Calculated properties

Sc₃FeZn₂ in P4/mmm, tetragonal
functional: DFT-r2SCAN
main component Vzz of the EFG tensor at Fe: 1.07 ×10²¹ V/m²
ηQ(Fe): 0.00
main component Vzz of the EFG tensor at Zn: -1.04 ×10²¹ V/m²
ηQ(Zn): 0.00
absolute value of the nuclear quadrupole coupling constant of zinc: 3.08 MHz
highest Zn NQR frequency: 0.923 MHz

MnRu₅ in P6̄2m, hexagonal
functional: DFT-r2SCAN
volume per atom: 13.4 Å^3/atom

Sb₃O₄F in P2₁/c, monoclinic
functional: DFT-HSE06
calculated smallest direct gap: 3.99 eV
calculated E_gap with SO coupling: 3.96 eV
calculated smallest same-k valence-to-conduction gap with SOC: 3.96 eV

Tl₃Sr₂PaTe₆ in C2/m, monoclinic
functional: r2SCAN+rVV10
main component Vzz of the EFG tensor at Sr: 1.00 ×10²¹ V/m²
ηQ(Sr): 0.69
absolute value of the nuclear quadrupole coupling constant of strontium: 7.40 MHz
highest Sr NQR frequency: 1.18 MHz
main component Vzz of the EFG tensor at Pa: -5.56 ×10²¹ V/m²
ηQ(Pa): 0.85

RbZnMnCl₅ in C2/c, monoclinic
functional: r2SCAN+U+rVV10
me* (9° from c*): 0.48 mₑ
electron effective mass along b: 0.50 mₑ
effective mass mn* for electrons 9° away from the a axis: 0.65 mₑ

SrAg3Al in Cmcm
functional: DFT-r2SCAN
worst-axis ρ0λ: 29.5 ×10⁻¹⁶ Ω m²

LaAg₃ in Cmcm, orthorhombic
functional: DFT-r2SCAN
main component Vzz of the EFG tensor at La: 4.90 ×10²¹ V/m²
ηQ(La): 0.64
absolute value of the nuclear quadrupole coupling constant of lanthanum: 24.4 MHz
highest La NQR frequency: 5.00 MHz

MoRu₃ in P6̄m2, hexagonal
functional: DFT-r2SCAN
orbital-resolved DOS at EF for Mo 4d (eV⁻¹ per Mo atom): 0.88
orbital-resolved DOS at EF for Ru 4d (eV⁻¹ per Ru atom): 0.90

CsNaTcO4 in I-4
functional: r2SCAN+rVV10 shifted to the HSE06 gap
zero-frequency electronic refractive index: 1.69
ion-clamped dielectric constant: 2.85
n at 589 nm: 1.95
long-wavelength birefringence: 0.062
birefringence (λ = 589 nm): 0.290
lowest photon energy with direct absorption coefficient α_dir ≥ 1 μm⁻¹: 2.10 eV

BaCd₁₁ in I4₁/amd, tetragonal
functional: DFT-r2SCAN
avg. Bader vol. (Ba): 29.0 Å³
avg. Bader vol. (Cd): 23.0 Å³

La4SiSbS2 in P2/m
functional: r2SCAN+rVV10
5d orbital population per La atom (occupied states): 2.0
band center ε_5d − EF of occupied La states: -2.67 eV
4f orbital population per La atom (occupied states): 0.2
band center ε_4f − EF of occupied La states: -1.98 eV
3p orbital population per Si atom (occupied states): 3.0
band center ε_3p − EF of occupied Si states: -1.19 eV

CaIn in Cmmm, orthorhombic
functional: DFT-r2SCAN
CIE 1976 lightness: 80
CIE 1976 a* coordinate: 4
b*: 0.00
chroma C*: 4